DFT results

ZrSn4S2Se8 in P3m1 was studied in LDA, where its computed widest gap near the Fermi level equals 0.437 eV and its computed gap between filled and empty levels equals 0.437 eV.
Within r2SCAN+D3(BJ), Cl substituting for Se (site 2 of 3) in Rb2Sb2SSe3 in P1 (1 in 12) (remark: doubtful: it includes the strain energy of another functional's geometry) is found to have a substitution energy of -0.77 eV.
Within PET-OMat-S (machine-learned potential), the (11-20) face of MgTi₅ in P-6m2 (t_film = 7.3 Å) is found to have a surface energy of 1.57 J/m².
Within GGA-PBEsol, a Ga_Sc⁰ center in YScGa in P4/nmm (24-atom supercell, referenced to the pure elements) is found to have a formation energy of -0.56 eV.
Sn₃CuO₄ in Amm2 was studied in rVV10, where its density of states within about 0.2 eV of the Fermi level equals 0.195 states/eV per atom.
The (0001) face of Ta₃S₄ in P6₃/m (t_film = 8.3 Å) was studied in PET-OMat-S (machine-learned potential), where its surface energy equals 1.00 J/m².
Cu₂HgSiS₄ in I-42m was studied in GGA-PBEsol, where its elastic Debye temperature equals 299.0 K.
The (11-20) face of Ta₂WMoP₄ in P-6m2 (t_film = 8.1 Å) was studied in LDA (remark: doubtful: it includes the strain energy of another functional's geometry), where its surface energy equals 2.82 J/m².
Within rev-vdW-DF2, the (0001) face of rhodium in R-3m (t_film = 19.6 Å) is found to have a work function of 5.45 eV. In the lab, Rh (fcc, Fm-3m) shows a work function of 4.8 eV (photoelectric).
A V_Mo⁰ center in Mo₃Cr in Pm-3n (32-atom supercell) was studied in r2SCAN-L, where its density of states within about 0.4 eV of the Fermi level equals 0.847 states/eV per atom.
CdZn₄Se₄Te in R3m was studied in Stillinger-Weber (force field), where its lowest optical phonon at the zone centre (negative if imaginary) equals 36.94 cm⁻¹.
A Cu_Ge⁰ center in Rh₂CuGe in Fm-3m (32-atom supercell) was studied in GGA-PBEsol, where its density of states within about 0.4 eV of the Fermi level equals 0.676 states/eV per atom.